[r2SCAN meta-GGA] Ti2MnCo in P4/mmm, (110) surface, 8.4 Å film (remark: doubtful): work function = 4.46 eV
[DFT (PBEsol)] malayaite (CaSnSiO5), Ge on the Si site, 1 of 4 replaced: lattice constant a = 6.712 Å, lattice constant b = 8.953 Å, lattice constant c = 7.194 Å, mean distance from the doped site to its 4 nearest neighbours = 1.762 Å, change in volume per atom = 1.224 %
[r²SCAN+rVV10] epsilon-FeSi-type nickel monosilicide (001) surface, thickness t = 4.5 Å: work function = 4.85 eV [experimental value: NiSi (Pnma): work function = 4.7 eV]
[SevenNet-0+D3(BJ) (machine-learned potential)] ordered BiSbSe0.5Te2.5 in #12, free-standing 2D crystal, 1L: cleavage energy = 0.40 J/m2
[SevenNet-0 (machine-learned potential)] ordered Ga0.5Al0.5N in #156: formation energy = -0.99 eV/atom
[DFT (PBEsol)] Ge5SiN8 in I-4: lattice constant a = 6.773 Å, lattice constant c = 6.714 Å
[DFT (PBE)] Ni3In2Sb2 (001) surface in #12, thickness t = 15.4 Å: work function = 4.39 eV
[MACE-MPA-0 (machine-learned potential)] Ge2SbGaTe2Se3 in #156 (remark: doubtful: it includes the strain energy of another functional's geometry): formation energy = -0.21 eV/atom
[r²SCAN+D3(BJ)] Ac3In in #194: density of states within about 0.4 eV of the Fermi level = 1.005 states/eV per atom
[MACE-MPA-0 (machine-learned potential)] LiGaTaS4 in #74: bulk modulus = 51 GPa
[DFT (PBEsol)] beta-carborundum: lattice constant a = 4.364 Å, density = 3.204 g/cm³, mean distance to the nearest neighbour = 1.890 Å, mean distance from C to its 4 nearest neighbours = 1.890 Å [experimental value: a = 4.348 Å (β (sphalerite), 298 K), density = 3.21 g/cm³ (β (3C), 293 K)]
[RPBE] HfSnO4 (010) surface in #11, thickness t = 5.2 Å: ionization potential = 5.70 eV